Calculated properties

Task: estimate the rev-vdW-DF2 result for the Si-terminated NiSi2(111) surface with one Si atom at 1.4 Å depth replaced by Zr (remark: a host atom moved far off its site).
Answer: vertical position of Zr above the clean surface's outermost atoms -0.93 angstrom, Zr off-centering distance 0.78 angstrom, nearest Zr–Ni separation 2.55 angstrom, nearest Zr–Si separation 2.78 angstrom, net charge on zirconium (Bader partitioning) 1.47 e and maximum host-atom displacement 1.45 angstrom